ωB97M-V/SMD//B3LYP-D4 gives the aqueous cleavage of the Si-O bond of SiF3-OSiH3 (a cluster model of SiO2) by water (2 further explicit waters, in pure water, associative path) (remark: this method missed its lab check) a free energy of the pre-reaction complex with respect to the isolated reactants at 25 °C of 20.0 kJ/mol, a ΔG for forming the first intermediate, an adduct, from the separate reactants at 25 °C of 8.3 kJ/mol, a Gibbs free energy of the second transition state (H transfer) relative to the separated reactants at 25 °C of 30.1 kJ/mol, a ΔG(separated reactants → adduct Int2) at 25 °C of 16.1 kJ/mol, a ΔG(TS3, H transfer) vs. separated reactants at 25 °C of 27.7 kJ/mol and a Gibbs energy of the third reaction intermediate (adduct) minus the summed Gibbs energies of the individual reactants at 25 °C of 27.1 kJ/mol.